DFT results

## Tl3AsSe2S (space group Cm), neutral Se vacancy, 28-atom cell, from the pure elements
PBE results
formation energy: 1.40 eV

## ZrTiN2 (space group P4/mmm)
optB88-vdW results
density of states within about 0.4 eV of the Fermi level: 0.433 states/eV per atom

## Ti2CrN3 (space group Immm), (010) surface, 4.2 Å film
PW91 results
density of states within about 0.2 eV of the Fermi level: 0.421 states/eV per atom
spin polarisation near the Fermi level: 2.78 %
largest spin moment on one atom: 2.581 μB

## NbNiAl2 (space group No. 119), Hg_{Al} center (site 1 of 2), site fraction 1/18
PET-OMat-S (machine-learned potential) results
substitution energy: 1.72 eV